Computed values

| Formula | Symmetry | System | Theory | Remark | Surface energy [J/m2] |
|---|---|---|---|---|---|
| Hf2Zn(100) slab | I4/mmm, No. 139 | thickness t = 8.0 Å | hybrid DFT (HSE06) | doubtful: it includes the strain energy of another functional's geometry | 2.08 |
| SrTe3(100) slab | P-42_1m, No. 113 | thickness t = 7.8 Å | DFT (LDA) | doubtful: it includes the strain energy of another functional's geometry | 0.20 |